At the r²SCAN with half a core hole level, an O atom (neighbours Ga at 1.91 Å (which has 4 O), Ga at 1.92 Å (5 O), In at 2.18 Å (6 O); 3.41 Å from the defect) at an O vacancy (charge +2; the missing O was bonded to 4 In; nearest metals In at 2.0 Å, In at 2.2 Å, In at 2.5 Å, Ga at 3.2 Å and In at 3.5 Å) in amorphous InGaO_x (In/Ga = 1/2) (remark: such values missed their lab check; a learned potential made the glass; includes a lasting rearrangement of the glass) shows a chemical shift of the O K absorption edge onset vs. the same atom with the defect absent of -0.33 eV and a shift of the intensity-weighted mean energy of the O K-edge absorption vs. the same atom with the defect absent of -0.34 eV.